{"formula": "SrReF6", "sg": "R-3m", "xc": "r2SCAN", "volume per atom [Å³/atom]": 13.5}
{"formula": "SrO2", "sg": "Pnma", "xc": "PBEsol", "remark": "doubtful: the k-points may have missed a band edge, or a crossing of bands", "electron effective mass [mₑ]": 1.13}
{"formula": "Sc2CoPb", "sg": "P4/mmm, No. 123", "xc": "PBEsol", "average Fermi velocity [10⁵ m/s]": 4.215, "spin polarisation near the Fermi level [%]": -2.33, "magnetocrystalline anisotropy energy (MAE, easy axis positive) [meV/atom]": 0.000, "volumetric magnetocrystalline anisotropy Kmc (positive for easy axis, negative for easy plane) [MJ/m³]": -0.001, "orbital contribution to the magnetic moment of the most magnetic element [μ_B]": 0.035}
{"formula": "Sr2FeZnO6", "sg": "Fm-3m, No. 225", "case": "pressure: 6 GPa", "xc": "PBEsol", "volume per atom [Å³/atom]": 11.1}